## AlSb (aluminum antimonide)
GGA-PBEsol results
ν_H: 0.273
H_V (empirical estimate): 4.390 GPa
longitudinal wave velocity of the polycrystalline aggregate: 4.683 km/s
polycrystalline shear wave velocity: 2.618 km/s
elastic Debye temperature θ_D: 282.1 K
measured: Poisson's ratio 0.33 (zincblende), Knoop hardness 395 kgf/mm² (sphalerite, 25 g load), longitudinal speed of sound 4.91 km/s, transverse speed of sound 2.84 km/s, Debye temperature 292 K (referred to 0 K)

## Rb3CoH6 (rubidium cobalt hydride) [Fm-3m, no. 225]
AM05 results
ν_H: 0.236
longitudinal wave velocity of the polycrystalline aggregate: 3.632 km/s
polycrystalline shear wave velocity: 2.134 km/s
elastic Debye temperature θ_D: 282.5 K

## Ba2ZnMoO6 [Fm-3m]
GGA-PBEsol results
ν_H: 0.306
longitudinal wave velocity of the polycrystalline aggregate: 5.795 km/s
polycrystalline shear wave velocity: 3.064 km/s
elastic Debye temperature θ_D: 432.4 K

## pyrite-type IrSe2
r²SCAN results
ν_H: 0.298
longitudinal wave velocity of the polycrystalline aggregate: 4.774 km/s
polycrystalline shear wave velocity: 2.562 km/s
elastic Debye temperature θ_D: 322.2 K